Computed values

Calculations on CoO2 (cobalt dioxide) in Pa-3 with DFT (r2SCAN) yield a density ρ of 6.41 g cm⁻³, a decomposition energy (negative if stable) of 118 meV/atom, a cohesive energy (E_coh) of 4.47 eV/atom and a DOS at EF of 0.08 per eV per atom.
Calculations on γ-copper(I) bromide in F-43m with r2SCAN+rVV10 yield a density ρ of 5.38 g cm⁻³, a decomposition energy (negative if stable) of 52 meV/atom and a cohesive energy (E_coh) of 3.11 eV/atom. As measured, it has a density of 5.26 g/cm³ (γ, X-ray density) and a cohesive energy of 134.8 kcal/mol (298 K).
With DFT-PBE, we obtain for CdAuLa in P-62m a density ρ of 9.66 g cm⁻³, a decomposition energy (negative if stable) of -37 meV/atom, a cohesive energy (E_coh) of 3.36 eV/atom and a DOS at EF of 0.89 per eV per atom.
With r2SCAN+rVV10, we obtain for Rb2NiBr6 in P21/m a density ρ of 3.85 g cm⁻³, a decomposition energy (negative if stable) of 36 meV/atom and a cohesive energy (E_coh) of 2.84 eV/atom.